First-principles data

## AuAgSb [F-43m], (110) surface, 4.5 Å film
MGGAC results
density of states within about 0.2 eV of the Fermi energy: 0.531 states/eV per atom

## Sc3RhAl3Si2 [P-62m], (10-10) surface, 11.4 Å film
PBEsol results
density of states within about 0.2 eV of the Fermi energy: 0.456 states/eV per atom

## tetragonal Zr₃Ti₂N₅(0 0 1) slab [I4/mmm], 11.1 Å slab
r2SCAN+D3(BJ)-ATM results
remark: doubtful
density of states within about 0.2 eV of the Fermi energy: 0.442 states/eV per atom

## trigonal Nb₂W₄Mo₃ [P3̄m1]
r2SCAN results
density of states within about 0.2 eV of the Fermi energy: 0.438 states/eV per atom

## hexagonal ScTiSnN [P6₃mc]
PBEsol results
density of states within about 0.2 eV of the Fermi energy: 0.482 states/eV per atom
polycrystalline shear modulus in the Voigt-Reuss-Hill approximation: 90.13 GPa
Hill-averaged Young's modulus: 221.6 GPa
second-order elastic constant C11: 252.3 GPa
second-order elastic constant C12: 81.86 GPa
second-order elastic constant C13: 73.32 GPa

## orthorhombic La₅P₄As(0 0 1) slab [Immm], 10.6 Å slab
r2SCAN results
density of states within about 0.2 eV of the Fermi energy: 0.256 states/eV per atom

## orthorhombic CrIr₅ [Amm2]
PBEsol results
density of states within about 0.2 eV of the Fermi energy: 0.881 states/eV per atom
polycrystalline shear modulus in the Voigt-Reuss-Hill approximation: 178.0 GPa
Hill-averaged Young's modulus: 460.6 GPa
Hill-averaged Poisson ratio: 0.294
speed of sound (longitudinal, polycrystalline): 5.443 km/s
polycrystalline transverse sound velocity: 2.941 km/s

## orthorhombic TaW₅Mo₆(0 0 1) slab [Immm], 20.1 Å slab
vdW-DF3-opt2 results
remark: doubtful
density of states within about 0.2 eV of the Fermi energy: 0.615 states/eV per atom